Computed values

crystal, symmetry, system, functional, calculated smallest direct gap [eV]
InScN₂, P3m1, at 6 GPa, HSE06, 2.699